W₂MoGe₂Si₄ in Fmm2 by DFT-r2SCAN -> formation energy -0.2 eV per atom
InGaN2 in R-3m by MACE-MPA-0 (machine-learned potential) -> formation energy 0.1 eV per atom
In₄Ga₂As₃P₃ in P1 by DFT-r2SCAN -> formation energy -0.4 eV per atom
PtCoO₂ delafossite by r2SCAN+rVV10 (remark: doubtful: it includes the strain energy of another functional's geometry) -> formation energy -1.1 eV per atom
beta-GaS by r2SCAN+D3(BJ) (remark: doubtful: it includes the strain energy of another functional's geometry) -> formation energy -0.8 eV per atom [measured: formation enthalpy -209.2 kJ/mol (298 K)]
Sb₂S₃ in Pnma, freestanding sheet, 1 layer by PBE+D3(BJ) -> formation energy -0.2 eV per atom
BiSbSe₃ in R3m by PBE+D3 (remark: doubtful: it includes the strain energy of another functional's geometry) -> formation energy -0.3 eV per atom
W₂SSe₃ in C2/m, freestanding sheet, 1 layer by PET-MAD-S 1.6+D3(BJ) (machine-learned potential) -> formation energy -0.6 eV per atom